DFT results

According to DFT (PBEsol), trigonal Ba2CoZnO2S2 (P3m1, no. 156) (remark: doubtful: the gap is so narrow that the bands may be inverted) has a CBM effective mass of 5.82 m_0.
According to mBEEF, trigonal SiP2O6F2 (P-3, no. 147) has a CBM effective mass of 0.56 m_0.